crystal; symmetry; case; functional; static permittivity; experiment
CaPbTi2O6; P4mm; at 7.5 GPa; PBE; 343.3; Ca0.50Pb0.50TiO3 (alloy): static permittivity 525 (298 K, approximate, ~80 nm thick polycrystalline film)